Calculated properties

- pristine Cu(111), surface Cu atom (bonded to 9 Cu, and to Cl and Al of the adsorbate; 0.1 Å above the adsorbate-free surface's top heavy atom; one of 2 alike) beside intact adsorbed AlCl3, at a coverage of 1.14/nm²: RPBE ΔSCF on r²SCAN+rVV10 geometries (remark: its lab check passed, but had no case like this) Cu 2p3/2 core-level binding energy (CLBE, Fermi-level reference, aligned to one measured peak) 932.72 eV, Cu 2p3/2 chemical shift referenced to the substrate's own Cu 2p3/2 line -0.09 eV